A complex of a Li interstitial and a substitutional Sc impurity at the Hf site in baddeleyite-type hafnium oxide was studied in DFT-HSE06, where its magnetic moment (q = +1) equals 1 μB and its magnetic moment (q = 0) equals 0 μB.

Within DFT-HSE06, a substitutional C impurity at the Si site in α-quartz silica (P3_221, trigonal) is found to have a magnetic moment (q = +1) of 1 μB and a magnetic moment (q = 0) of 0 μB.

Al on a lattice site in diamond cubic silicon was studied in DFT-HSE06, where its magnetic moment (q = -1) equals 0 μB.

Within DFT-HSE06, a complex of a substitutional Si impurity at the Zr site and a substitutional Sc impurity at the Zr site in monoclinic zirconia (P2_1/c, monoclinic) is found to have a magnetic moment (q = 0) of 1 μB and a magnetic moment (q = -1) of 0 μB.

A substitutional P impurity at the Si site in 4H-silicon carbide (P6_3mc, hexagonal) was studied in DFT-HSE06, where its magnetic moment (q = +1) equals 0 μB.

A complex of a Ga vacancy and a substitutional B impurity at the Ga site in wurtzite gallium nitride was studied in DFT-HSE06 (remark: B_Ga–v_Ga can rearrange into a lower defect; another spin is within 0.1 eV), where its magnetic moment (q = +1) equals 0 μB and its magnetic moment (q = 0) equals 3 μB.

A complex of a substitutional B impurity at the Mg site and a substitutional Al impurity at the Mg site in rock-salt magnesium oxide was studied in DFT-HSE06 (remark: Al_Mg–B_Mg can rearrange into a lower defect), where its magnetic moment (q = +2) equals 0 μB and its magnetic moment (q = +1) equals 1 μB.

Within DFT-HSE06, a complex of a substitutional N impurity at the O site and a substitutional F impurity at the O site in corundum (alumina) is found to have a magnetic moment (q = +3) of 1 μB, a magnetic moment (q = +2) of 0 μB, a magnetic moment (q = +1) of 1 μB, a magnetic moment (q = 0) of 0 μB and a magnetic moment (q = -2) of 0 μB.

A complex of a substitutional Y impurity at the Zr site and a substitutional La impurity at the Hf site in HZO (Pc, monoclinic) (an ordered alloy) was studied in DFT-HSE06, where its magnetic moment (q = 0) equals 0 μB and its magnetic moment (q = -2) equals 0 μB.